Computed values

ordered Sn₀.₅Si₀.₅O₂ (010) (Cmmm), 16.1 Å thick by DFT-PBEsol => electron affinity χ 5.67 eV
ordered Sn₀.₅Si₀.₅C (P4̄m2) by revPBE => highest Γ-point phonon frequency of the simulation cell 692.6 cm-1
Ta2W3Ge2Si8 (Fmm2), Ga substituting for Ge, 25% Ga by DFT (r2SCAN) => N(E) within ~0.4 eV of EF 0.243 states/eV per atom
1T-SnS₂, ultrathin sheet, layer count 1 by LDA (VWN) => effective mass of electrons 0.37 mₑ
ZrMoN₂ (P6̄m2), C on the N site (C_N), substituted fraction x = 1/18 by DFT-PBEsol => unit cell dimension a 2.985 angstrom, unit-cell parameter c 5.566 angstrom, average distance from the dopant site to its 7 nearest neighbors 2.259 angstrom, per-atom volume change ΔV/V0 0.214 %
ordered GeS₀.₁₂₅Se₀.₈₇₅ (Pm), Br on the Se site (Br_Se) (site 5 of 5), 7.14% Br doping by DFT (LDA) => theoretical largest energy gap near the Fermi level 0.272 eV, theoretical E_LUMO − E_HOMO 0.000 eV
CsO (Immm) by HSE06@PBE => theoretical bandgap 3.41 eV
Fe₃Al (Fm3̄m), Ni on the Fe site (Ni_Fe) (next to 8 Fe), substituted fraction x = 1/24 by DFT-PBE => unit cell dimension a 5.736 angstrom, average distance from the dopant site to its 8 nearest neighbors 2.480 angstrom, per-atom volume change ΔV/V0 -0.121 %